Computed values

With r2SCAN+rVV10//rev-vdW-DF2, we obtain for the reaction Ni(CH2CHCH2)(Cp)* → Ni(CH2CHCH2)* + (Cp)* on Ni-terminated δ-Ni2Si(100) (axes b < a < c) precovered with 5.7 CH3 per nm² (in-plane cell area 1.05 nm²) (remark: the same calculation in rev-vdW-DF2 missed its lab check on clean surfaces' barriers; the layer rearranges into a higher form than its reference, and a lower one may exist; any barrier to entering the layer is left out; no saddle, and the path may rise further) a top of the proposed energy profile, with the gas-phase reactant as the zero of energy of 0.08 eV. Calculations on the AlI$_3$* → AlI$_2$* + I* step on Al-terminated Al$_3$Ta(110) at a N(CH$_3$)$_2$ precoverage of 3.6 nm⁻² (in-plane cell area 1.4 nm²) with RPBE//rev-vdW-DF2 (remark: the layer rearranges into a higher form than its reference, and a lower one may exist; no saddle, and the path may rise further) yield a top of the proposed energy profile, with the gas-phase reactant as the zero of energy of 1.73 eV. Calculations on H$_2$O$_2$* dissociation to 2 OH* on Mo(110) pre-covered with 10.7 O atoms/nm² (in-plane cell area 1.12 nm²) with rev-vdW-DF2 (remark: this method missed its lab check on clean surfaces' barriers; the layer has a lower arrangement that the search missed; any barrier to entering the layer is left out; no saddle, as the path falls straight to the products; the top lies below the separated reactants or products) yield a top of the proposed energy profile, with the gas-phase reactant as the zero of energy of -0.93 eV. With rev-vdW-DF2, we obtain for O$_2$* → 2 O* on O-precovered Rh(211) (7.5 O/nm²) (in-plane cell area 1.07 nm²) (remark: this method missed its lab check on clean surfaces' barriers; the layer rearranges into a higher form than its reference, and a lower one may exist; any barrier to entering the layer is left out; no saddle, as the path falls straight to the products) a top of the proposed energy profile, with the gas-phase reactant as the zero of energy of -1.22 eV. Calculations on the dissociation of adsorbed Al(CH$_3$)$_3$ into adsorbed Al(CH$_3$)$_2$ and CH$_3$ on the Al/Co-terminated CoAl(110) surface bearing 3.3 PF$_3$ per nm² (in-plane cell area 0.91 nm²) with optB88-vdW//rev-vdW-DF2 (remark: the same calculation in rev-vdW-DF2 missed its lab check on clean surfaces' barriers; no saddle, as the path falls straight to the products; DFT didn't follow the whole path) yield a top of the proposed energy profile, with the gas-phase reactant as the zero of energy of -0.72 eV. Calculations on the reaction Co(Me-amd)2* → Co(Me-amd)* + Me-amd* on Si-terminated CoSi2(111) precovered with 5.4 CH3 per nm² (1.49 nm² cell, Me-amd: N,N'-dimethylacetamidinate) with rev-vdW-DF2 (remark: this method missed its lab check on clean surfaces' barriers; the barrier may be far too high, as the path may not begin at the reactant's lowest pose; the surface itself rearranges; the barrier may be far too high, as the top wasn't joined to the reactant; no saddle, as the path falls straight to the products) yield a top of the proposed energy profile, with the gas-phase reactant as the zero of energy of -2.48 eV. Calculations on the reaction MoI4* → MoI3* + I* on Si-terminated tetragonal MoSi2(112) precovered with 8.1 Cl per nm² (1.24 nm² cell) with r2SCAN+rVV10//rev-vdW-DF2 (remark: the same calculation in rev-vdW-DF2 missed its lab check on clean surfaces' barriers; the layer has a lower arrangement that the search missed; the surface itself rearranges; the layer rearranges into a higher form than its reference, and a lower one may exist; may include a further rebuilding of the surface; no saddle, and the path may rise further) yield a top of the proposed energy profile, with the gas-phase reactant as the zero of energy of 1.15 eV. Calculations on WBr5* → WBr4* + Br* on W-precovered, Si-terminated tetragonal WSi2(112) (18.5 W/nm²) (slab cell with a surface area of 1.24 nm²) with RPBE//rev-vdW-DF2 (remark: the layer is metastable; no saddle, as the path falls straight to the products; a reactant or product has no intact minimum; further bonds break past the saddle) yield a top of the proposed energy profile, with the gas-phase reactant as the zero of energy of -7.14 eV. Calculations on the reaction Rh(CH2CHCH2)(CO)2* → Rh(CH2CHCH2)(CO)* + CO* on Si-terminated MnP-type RhSi(011) (axes b < a < c) precovered with 12.6 H per nm² (1.58 nm² cell) with RPBE//rev-vdW-DF2 (remark: the surface itself rearranges; the layer rearranges into a higher form than its reference, and a lower one may exist; no saddle was found on the path) yield a top of the proposed energy profile, with the gas-phase reactant as the zero of energy of 1.50 eV. With r2SCAN+rVV10//rev-vdW-DF2, we obtain for the reaction Zn(C2H5)2* → Zn(C2H5)* + C2H5* on Ru(0001) precovered with 4.9 C2H5 per nm² (1.02 nm² cell) (remark: the same calculation in rev-vdW-DF2 missed its lab check on clean surfaces' barriers; the layer has a lower arrangement that the search missed; the search may have missed a lower arrangement of the layer; no saddle, as the path falls straight to the products) a top of the proposed energy profile, with the gas-phase reactant as the zero of energy of -1.20 eV. Calculations on the dissociation of adsorbed Si$_3$H$_8$ into adsorbed SiH$_3$SiH$_2$ and SiH$_3$ on Si-terminated Mo$_3$Si(110) with 5.9 preadsorbed I atoms per nm² (in-plane cell area 1.35 nm²) with r2SCAN+rVV10//rev-vdW-DF2 (remark: the same calculation in rev-vdW-DF2 missed its lab check on clean surfaces' barriers; the layer rearranges into a higher form than its reference, and a lower one may exist; no saddle, and the path may rise further) yield a top of the proposed energy profile, with the gas-phase reactant as the zero of energy of 1.29 eV. Calculations on the surface dissociation step H$_2$O$_2$(ad) → 2 OH(ad) on tungsten(110) with optB88-vdW//rev-vdW-DF2 (remark: the same calculation in rev-vdW-DF2 missed its lab check; no saddle, as the path falls straight to the products; a reactant or product has no intact minimum) yield a top of the proposed energy profile, with the gas-phase reactant as the zero of energy of -0.97 eV.